According to r2SCAN, MgRuPtGa (Pmmm) has a reflectivity for light of wavelength 450 nm of 52 %, a reflectivity for light of wavelength 550 nm of 53 %, a reflectivity for light of wavelength 633 nm of 49 % and a reflectivity for light of wavelength 650 nm of 49 %.
According to r2SCAN, SnPt6Y2 (#12) has a bulk modulus K of 162 GPa.
According to r2SCAN, AuPtCa (#74) has an elastic stiffness C11 of 177 GPa, an elastic stiffness C12 of 72.9 GPa, an elastic stiffness C13 of 106 GPa, an elastic stiffness C22 of 197 GPa, an elastic stiffness C23 of 92.9 GPa and an elastic stiffness C33 of 169 GPa.
According to r2SCAN, Ni6B2As (#71) has a reflectivity for light of wavelength 450 nm of 48 %, a reflectivity for light of wavelength 550 nm of 55 %, a reflectivity for light of wavelength 633 nm of 57 % and a reflectivity for light of wavelength 650 nm of 57 %.
According to r2SCAN+U, PuKO3Cl (#63) has an E above hull of 86 meV atom⁻¹ and a density of 5.06 g/cm^3.
At the r2SCAN level, Rh6MoSc (#123) shows a DOS(EF) of 0.55 per eV per atom.
According to r2SCAN, Al3Cu2Sr (#63) has an elastic stiffness C44 of 70.7 GPa, an elastic stiffness C55 of 62.2 GPa and an elastic stiffness C66 of 52.2 GPa.
According to r2SCAN, NbBa3LiO6 (#167) has a first-neighbor distance r(Nb–O) of 2.01 Å, a first-neighbor distance r(Li–O) of 2.35 Å and a first-neighbor distance r(Ba–O) of 2.65 Å.
At the r2SCAN level, Ni5Al (C2/m) shows a volume per atom of 10.8 Å³ per atom.
At the r2SCAN level, GaIr2Mg4Si (#187) (remark: metallic, and in good metals electrons carry most of the heat) shows a ratio of bulk modulus to shear modulus of 1.90, a longitudinal sound velocity of 5.12 km s⁻¹, a transverse elastic wave velocity vt of 2.85 km s⁻¹, a mean sound velocity vm of 3.17 km s⁻¹, a θ_Debye of 367 K and a glass limit of κ_lat of 0.91 W/(m·K).
According to r2SCAN, Ag5ZnAl6 (Cmmm) has a first-neighbor distance r(Ag–Al) of 2.81 Å, a first-neighbor distance r(Zn–Al) of 2.82 Å and a first-neighbor distance r(Ag–Ag) of 2.85 Å.
At the r2SCAN level, Sn4Pt3 (#166) shows a maximum ρλ over the transport axes of 23.1 ×10⁻¹⁶ Ω m².